DFT results

* am-InGaZnO4, Ga atom (with a share of the trapped electrons; neighbours O at 1.88, 1.90 and 1.92 Å; nearest metal Ga at 2.65 Å; 3.6 Å from the defect) at an O vacancy holding one H (charge -1; as H on metal; the missing O was bonded to 1 In and 2 Zn; nearest metals Zn at 1.9 Å, In at 2.2 Å, Zn at 2.4 Å, Ga at 3.0 Å and Zn at 3.5 Å): r²SCAN ΔSCF (remark: not checked against measurements; a learned potential made the glass; metals trap two of the electrons, and in HSE06 such forms are almost never as stable as charge +1; without the cell's charged background, about 0.2 eV higher per unit of positive charge) core-level Ga 2p binding-energy shift (relative to its element's mean in the defect-free film) -0.71 eV